DFT results

AMSET without the carriers' screening of phonons (r2SCAN's bands fitted to HSE06's, with spin-orbit coupling) gives InAsSe (space group No. 62) an n-type Seebeck coefficient S (10¹⁹ cm⁻³, 600 K, AMSET) of -269 μV K⁻¹ and an intrinsic electron–polar-phonon scattering rate at 600 K of 55.9 per ps.
r²SCAN gives Sc2O2Se (space group No. 164) (temperature: 300) a κ_L along c at room temperature (r2SCAN-BTE) of 10.92 W m-1 K-1.
r2SCAN+U gives CoCu2B2O6 (space group No. 14) a bulk elastic modulus of 117 GPa.
r2SCAN+U+rVV10 gives VMnCuO4 (space group No. 63) a magnetic moment of 0.00 μB per atom.
Boltzmann equation in r2SCAN gives CsTe2O6 (space group R-3m) a r2SCAN BTE coherent share of κ_lat at room temperature of 15.02 %, a highest-to-lowest directional ratio of lattice thermal conductivity κ_l at room temperature obtained by solving the BTE with r2SCAN force constants of 1.07, a minimum principal component of κ_ph(300 K) from the BTE at the r²SCAN level of 2.43 W m-1 K-1, an average relative linewidth ⟨Γ/ω⟩ at room temperature from the r2SCAN phonon Boltzmann equation of 2.48 % and a directionally averaged lattice contribution to the thermal conductivity at room temperature (DFT, r2SCAN) of 2.55 W m-1 K-1.
PBEsol predicts that the Ru3Ge7 (111) surface (space group No. 229) has a surface energy γ of 1.29 J m-2.
r²SCAN gives SrPd4Si2 (space group Cmmm) (spin-orbit: if heavy) a r2SCAN resistivity of a square wire of width 8 nm at room temperature, including any spin-orbit correction of 37.4 μΩ-cm.
PBEsol predicts that the RhSc5 (100) surface (space group No. 12) has a workfunction of 3.13 eV.
r2SCAN+rVV10 gives SnInSb (space group No. 156) a magnetic moment of 0.00 μB per atom.
r2SCAN+rVV10 predicts that As4Se5 (space group No. 4) has a bulk elastic modulus of 12 GPa.
the Bethe-Salpeter equation for an X-ray absorption spectrum (on r2SCAN's bands) gives BiTlS2 (space group No. 166) a σ_abs at the first S K-edge XAS peak (BSE) of 0.33 Mb.
Boltzmann equation in r2SCAN, with O's mass set to 60 gives Lu2BaO4 (space group No. 62) (temperature: 300, grain: 20, mass of: O, mass: 60.0) a mean phonon thermal conductivity κ_ph for 20 nm grains at room temperature from the Boltzmann transport equation with r2SCAN force constants and an altered mass for one atomic species of 2.22 W m-1 K-1.